formula; symmetry; case; method; remark; result
HfZr2Ni3; Amm2; +3.6% axial strain in the [100] direction; PBEsol; -; electronic DOS in a window of about ±0.4 eV centered on the Fermi energy 0.796 states/eV per atom
W6C5; C2/m; -; RPBE; -; electronic DOS in a window of about ±0.4 eV centered on the Fermi energy 0.335 states/eV per atom
Cu2Sc3GaO8; R-3m; -3% (11-20) biaxial strain; r²SCAN; -; "electronic DOS in a window of about ±0.4 eV centered on the Fermi energy 0.203 states/eV per atom; spin polarization near EF -94.96 %; maximum local spin moment 0.671 Bohr magnetons; strain energy per atom 17.48 meV per atom; mean biaxial stress (tension positive) -7.974 GPa"
Zr2WVO8; Cmmm; -0.5% biaxial strain in the (001) plane; PBEsol; -; "electronic DOS in a window of about ±0.4 eV centered on the Fermi energy 0.471 states/eV per atom; spin polarization near EF 69.15 %; maximum local spin moment 1.654 Bohr magnetons; strain energy per atom 0.554 meV per atom; mean biaxial stress (tension positive) -0.907 GPa"
Tl-2201 (TBCCO-2201); I4/mmm; -; PBE; doubtful; electronic DOS in a window of about ±0.4 eV centered on the Fermi energy 0.122 states/eV per atom
Mg2Cd3Co3O8; Pm; -; PBE+U; not the ground state; "electronic DOS in a window of about ±0.4 eV centered on the Fermi energy 0.050 states/eV per atom; spin polarization near EF -23.68 %; maximum local spin moment 2.580 Bohr magnetons"
CoNi3Si8; Pmmm; -; revPBE; doubtful; electronic DOS in a window of about ±0.4 eV centered on the Fermi energy 0.206 states/eV per atom
Ta2NbWCo12; I4/mmm; -; rev-vdW-DF2; -; electronic DOS in a window of about ±0.4 eV centered on the Fermi energy 0.962 states/eV per atom
HfTi4Se10; P-3m1; +1.2% (0001) biaxial strain; optB88-vdW; -; "electronic DOS in a window of about ±0.4 eV centered on the Fermi energy 0.275 states/eV per atom; strain energy per atom 2.747 meV per atom; mean biaxial stress (tension positive) 1.525 GPa"
LuMn4Al8; I4/mmm; +3.6% shear strain between [110] and [001]; WC; -; electronic DOS in a window of about ±0.4 eV centered on the Fermi energy 0.659 states/eV per atom
ZrRu2; P63/mmc; -; SCAN; -; electronic DOS in a window of about ±0.4 eV centered on the Fermi energy 0.934 states/eV per atom
Nb2S2TeSe; R3m; -; PBE+D3(BJ); -; electronic DOS in a window of about ±0.4 eV centered on the Fermi energy 0.754 states/eV per atom